DFT results

[DFT (PBEsol)] α-cristobalite SiO2(101) with 4.9 Si-H per nm², band of the Si-H stretch of SiH bonded to three O (8 modes per cell), computational cell 1.6 nm² in area (remark: not checked against measurements): absolute IR intensity A per cell (E-field perpendicular to the surface) = 230 km/mol
[rev-vdW-DF2] H-saturated Si(100)-2×1 (two H per dimer, one on each Si), band of the bend of SiH bonded to three Si (2 modes per cell) at the reacting site before the step Si-H* + HfCl4 → Si-HfCl3* + HCl, computational cell 1.2 nm² in area (remark: not checked against measurements): absolute IR intensity A per cell (E-field perpendicular to the surface) = 0.2 km/mol
[r2SCAN+rVV10] hydroxyl-terminated α-Al2O3(0001) (15.3 μ-OH/nm²), band of the bend of OH bonded to two Al (mixed with the bend of OH bonded to two Al and Hf; the lower in wavenumber of 2 such; 3 modes per cell) at the reacting site after the step O-H* + HfI4 → O-HfI3* + HI, computational cell 1.4 nm² in area (remark: not checked against measurements; the product may have lower forms): absolute IR intensity A per cell (E-field perpendicular to the surface) = 35 km/mol
[rev-vdW-DF2] β-Si3N4(0001) with 6.0 NH2 and 6.0 NH per nm², band of the antisymmetric Si-C stretch of CH3 bonded to Si (mixed with the rock of CH3 bonded to Si; one mode per cell) at the reacting site after the step N-H* + SiMe3Cl → N-SiMe3* + HCl, 1.5 nm² cell (remark: not checked against measurements; the product may have lower forms): absolute IR intensity A per cell (E-field perpendicular to the surface) = 0.2 km/mol
[DFT (PBEsol)] Ge(100)-(2×1) surface made up of H–Ge–Ge–OH dimers with all OH groups on one side of the row, band of the bend of OH bonded to Ge and Hf (the lower in wavenumber of 2 such; one mode per cell) at the reacting site after the step O-H* + HfCl4 → O-HfCl3* + HCl, computational cell 1.3 nm² in area (remark: not checked against measurements; the product may have lower forms): absolute IR intensity A per cell (E-field perpendicular to the surface) = 0.8 km/mol